At the GW (G0W0 from HSE06) level, CaClI (C2/m) shows a calculated electronic band gap of 6.75 eV. At the SCAN+rVV10 level, TiNiSi4 (P4/mmm) (+0.8% biaxial strain in the (100) plane) shows a calculated electronic band gap of 0.00 eV. According to HSE06, TiSrBaSe$_4$ (P2$_1$/m) has a calculated electronic band gap of 2.65 eV. At the r2SCAN level, BaZnO2 (Cmcm) (-1% biaxial strain in the (010) plane) shows a calculated electronic band gap of 2.87 eV.